Within r2SCAN+D4, a neutral In interstitial in ordered InSe0.5S0.5 (space group R3m) (28 atoms per supercell, pure elements as reference) (remark: doubtful: it includes the strain energy of another functional's geometry) is found to have an E_form of 2.05 eV.
Ta3NbN4O4 (space group Cm) was studied in DFT-PBE, where its B_0 equals 216 GPa.
Within revPBE, the (100) surface of Pb4SnSeTe4 (space group Imm2) (9.1 Å film) is found to have a conduction band minimum below the vacuum level of 3.47 eV.
Within PBE+D2, the (100) surface of CoFeCaP2 (space group I-4m2) (5.7 Å thick layer) (remark: doubtful: it includes the strain energy of another functional's geometry) is found to have a surface energy of 1.99 J m⁻².
A (001)-oriented film of nickel monosilicide (roughly 11 Å in thickness, outermost Ni sites occupied by Pt) was studied in DFT-PBE, where its electronic density of states near the Fermi level (within about 0.2 eV) equals 0.406 states/eV per atom.
In the lab, bulk Sb2S3 (orthorhombic, Pnma) shows a band gap of 1.72 eV (298 K, direct). Within HSE03, an atomically thin sheet of antimony trisulfide (space group C2/m) (number of layers: 2) is found to have a calculated bandgap energy of 1.49 eV.
Within revPBE, the (010) surface of AuLa (space group Cmcm) (17.0 Å thick layer) is found to have an electronic density of states near the Fermi level (within about 0.2 eV) of 1.004 states/eV per atom.
The (010) surface of HfTiMo2C4 (space group C2/m) (7.8 Å film) was studied in DFT-PBE, where its mean nearest-neighbour distance equals 2.081 Å, its slab thickness d between the centres of the outermost atoms equals 6.275 Å and its minimum atomic pair distance r_min equals 1.990 Å.